DFT (PBEsol) predicts that SiC [Imm2] (+2.25% biaxial strain in the (010) plane, other dimensions held) has a computed band gap of 0.4 eV. Experimentally, unstrained SiC (phase not stated) has a band gap of 3.2 eV.
rMS-RPBEl predicts that AsSbOS2 [P4/nmm] has a computed band gap of 0.0 eV.
r2SCANh+SOC predicts that PbRb2S3SeTh [Pm, no. 6] has a computed band gap of 2.7 eV.
vdW-DF-cx gives AlN3ScY [P3m1, no. 156] a computed band gap of 0.3 eV.
WC predicts that AgAuMg2 [P4/mmm, no. 123] has a computed band gap of 0.0 eV.
HSEsol+SOC predicts that CNTaV3 [Cm, no. 8] has a computed band gap of 0.0 eV.
SCAN+rVV10 predicts that HgZn3Se2Te2 [R3m] (-1% uniaxial strain along [1-100]) has a computed band gap of 0.0 eV.
HISS+SOC gives AuCa2Sb [P4/mmm, no. 123] a computed band gap of 0.0 eV.
M06-SX gives SbTiZn2 [I-4m2, no. 119] (in the unit cell of ZrZn2Sb) a computed band gap of 0.0 eV.
WC gives InO4Rb2Tl [P2/m, no. 10] ((010) biaxial strain, ε = -1%) a computed band gap of 1.2 eV.
QSGW gives As2BaGeO8 [C2/m, no. 12] a computed band gap of 7.3 eV.
DD-r2SCANH+SOC predicts that PtS6SnZr [Cm, no. 8] has a computed band gap of 2.0 eV.
CAM-B3LYP+SOC predicts that PtN2O2 [R-3m] (at 3 GPa) has a computed band gap of 6.7 eV.
WC predicts that AgCaLaY [P4mm, no. 99] has a computed band gap of 0.0 eV.
DD-RSH-CAM gives OSb2Sr4 [I4mm, no. 107] a computed band gap of 1.8 eV.
DFT (PBEsol) gives Pb5S4Te [R-3m] (-2% biaxial strain in the (11-20) plane) (remark: doubtful: the gap is so narrow that the bands may be crossed or inverted) a computed band gap of 0.0 eV.